Calculated properties

Hf3Te2SeH3I3 (Cm) by rVV10 => hole effective mass mh* harmonically averaged over directions 0.662 m_0, polycrystalline shear modulus in the Voigt-Reuss-Hill approximation 21.09 GPa, Young's modulus (Voigt–Reuss–Hill average) 53.41 GPa, maximum zone-centre vibrational frequency of the computational cell 970.5 1/cm, energy of mixing ΔE_mix (reference states: HfTeHI and HfSeHI, both in space group R3m) 1.260 meV/atom, VRH Poisson's ratio 0.266
Na2TlSbSe4 (I-42m) by DFT-LDA (remark: doubtful) => hole effective mass mh* harmonically averaged over directions 0.826 m_0
ordered BaAl₁.₅Ga₀.₅Te₄ (#111) by N12 => hole effective mass mh* harmonically averaged over directions 0.325 m_0, maximum zone-centre vibrational frequency of the computational cell 349.5 1/cm, energy of mixing ΔE_mix (reference states: BaAl₂Te₄ and BaGa₂Te₄, both in space group P4/nbm) 1.884 meV/atom
ordered Mg₀.₅Zn₀.₅GeAs₂ (#82) by r2SCAN+SOC => hole effective mass mh* harmonically averaged over directions 0.125 m_0
Ca₄TeSF₄ (#12) by r2SCAN+D3(BJ)-ATM (remark: doubtful) => hole effective mass mh* harmonically averaged over directions 0.661 m_0
YMoN₃ (#63) by r2SCAN meta-GGA (remark: doubtful) => hole effective mass mh* harmonically averaged over directions 0.756 m_0
MgBeZn4S6 (P3m1) by MS0 => hole effective mass mh* harmonically averaged over directions 0.573 m_0
Cd₂HgSeTe₂ (#5) by DFT (PBEsol) => hole effective mass mh* harmonically averaged over directions 0.428 m_0, polycrystalline shear modulus in the Voigt-Reuss-Hill approximation 16.72 GPa, Young's modulus (Voigt–Reuss–Hill average) 43.70 GPa, VRH Poisson's ratio 0.307, polycrystalline longitudinal sound velocity 2.837 km s⁻¹
Sr₂ZrO₃F₂ (#129) by r2SCAN meta-GGA => hole effective mass mh* harmonically averaged over directions 1.597 m_0
KAlSbH (#160) by DFT (PBEsol) => hole effective mass mh* harmonically averaged over directions 0.261 m_0, polycrystalline shear modulus in the Voigt-Reuss-Hill approximation 16.01 GPa, Young's modulus (Voigt–Reuss–Hill average) 40.24 GPa, C11 65.59 GPa, C12 23.39 GPa
Cs₂PoCl₆ (#225) by r2SCAN meta-GGA => hole effective mass mh* harmonically averaged over directions 2.441 m_0, maximum zone-centre vibrational frequency of the computational cell 285.2 1/cm
ordered Sc₀.₂Al₀.₈N (#119) by SCAN (remark: doubtful) => hole effective mass mh* harmonically averaged over directions 1.320 m_0
BiSeO (I4/mmm) by EV93 (remark: doubtful) => hole effective mass mh* harmonically averaged over directions 0.669 m_0
Li4Mg2ZnCdAs4 (I-42m) by SCAN => hole effective mass mh* harmonically averaged over directions 0.231 m_0, energy of mixing ΔE_mix (reference states: Li₂MgZnAs₂ and Li₂MgCdAs₂, both in space group P4̄m2) -0.592 meV/atom
Cd₂PbSe₂S₂ (#42) by LAK => hole effective mass mh* harmonically averaged over directions 0.489 m_0
ScIn₂GaO₆ (#187) by DFT (PBEsol) (remark: doubtful) => hole effective mass mh* harmonically averaged over directions 1.687 m_0
In2CN2O2 (P63/mmc) by WC (remark: doubtful) => hole effective mass mh* harmonically averaged over directions 1.423 m_0
Fe3TiSi2 (P-3m1) by r2SCAN meta-GGA => hole effective mass mh* harmonically averaged over directions 0.506 m_0, polycrystalline shear modulus in the Voigt-Reuss-Hill approximation 169.8 GPa, Young's modulus (Voigt–Reuss–Hill average) 417.4 GPa, maximum zone-centre vibrational frequency of the computational cell 368.3 1/cm, energy of mixing ΔE_mix (reference states: FeSi and FeTi, both in space group Pm3̄m) -191.3 meV/atom, VRH Poisson's ratio 0.229
Sc₂Se₂Te (#71) by DFT-LDA (remark: doubtful: the gap is so narrow that the bands may be inverted) => hole effective mass mh* harmonically averaged over directions 0.199 m_0
Ba3AsCl3 (Pm-3m) by DFT-LDA => hole effective mass mh* harmonically averaged over directions 0.265 m_0
NaSrAlH₆ (#216) by r2SCAN+D4 => hole effective mass mh* harmonically averaged over directions 0.641 m_0
Bi₃AsO₄F₄ (#1) by r2SCAN+D3(BJ)-ATM (remark: doubtful) => hole effective mass mh* harmonically averaged over directions 0.928 m_0
ordered Mg₀.₂₅Cd₀.₇₅Se₀.₂₅Te₀.₇₅ (#25) by DFT (PBEsol) => hole effective mass mh* harmonically averaged over directions 0.205 m_0, polycrystalline shear modulus in the Voigt-Reuss-Hill approximation 13.89 GPa, Young's modulus (Voigt–Reuss–Hill average) 37.56 GPa, VRH Poisson's ratio 0.352, polycrystalline longitudinal sound velocity 3.382 km s⁻¹
Cs₂CN₂ (#12) by r2SCAN meta-GGA (remark: doubtful) => hole effective mass mh* harmonically averaged over directions 1.892 m_0
BaMgLa₂O₅ (#71) by OFR2 => hole effective mass mh* harmonically averaged over directions 2.018 m_0
Ca₃BiBrCl₂ (#123) by DFT-LDA => hole effective mass mh* harmonically averaged over directions 0.299 m_0
BeAuVO₄ (#82) by DFT (PBEsol) (remark: doubtful) => hole effective mass mh* harmonically averaged over directions 1.954 m_0
AgZnPO₄ (#82) by DFT (PBEsol) (remark: doubtful) => hole effective mass mh* harmonically averaged over directions 3.980 m_0
Cs3RbAu2Bi2 (Pm) by r2SCAN meta-GGA => hole effective mass mh* harmonically averaged over directions 1.312 m_0
Rb₂CuAgZn₂Se₄ (#12) by HLE17 (remark: doubtful) => hole effective mass mh* harmonically averaged over directions 1.212 m_0
Ag₂InScO₄ (#164) by DFT (PBEsol) (remark: doubtful) => hole effective mass mh* harmonically averaged over directions 0.692 m_0
LaAgZnSb₂ (#156) by r2SCAN meta-GGA (remark: doubtful: the gap is so narrow that the bands may be inverted) => hole effective mass mh* harmonically averaged over directions 0.151 m_0